Simulation summary

Ag2Ni5Sb (I4/mmm) by LDA (remark: doubtful: it includes the strain energy of another functional's geometry) -> formation energy 0.01 eV/atom
ordered Cd0.6Mg0.4Se0.8Te0.2 (Imm2) by SevenNet-l3i5+D3(BJ) (machine-learned potential) -> formation energy -0.77 eV/atom
ZnIrCa2C (P4/mmm) by LDA (remark: doubtful: it includes the strain energy of another functional's geometry) -> formation energy -0.22 eV/atom
BAl3P2As2 (Cmm2) by r²SCAN -> formation energy -0.43 eV/atom
InKS (Cmcm) by PET-MAD-S 1.6 (machine-learned potential) -> formation energy -1.01 eV/atom
NbPt2SSe5 (P3m1) by r²SCAN+D3(BJ) -> formation energy -0.60 eV/atom
In4Cu (I4_1/a) by PBEsol -> formation energy 0.01 eV/atom
Ti5Mo3 (P4/mmm) by PET-OMat-S (machine-learned potential) -> formation energy -0.05 eV/atom
ZnAg2Ba2O2S2 (I4/mmm) by r²SCAN+D3(BJ) -> formation energy -1.65 eV/atom
CoPt7 (Fm-3m) by optB86b-vdW -> formation energy -0.02 eV/atom
Ca2In (Cmc21) by r²SCAN+rVV10 (remark: doubtful: it includes the strain energy of another functional's geometry) -> formation energy -0.34 eV/atom
RuZrSr2O6 (Fm-3m) by r²SCAN -> formation energy -2.81 eV/atom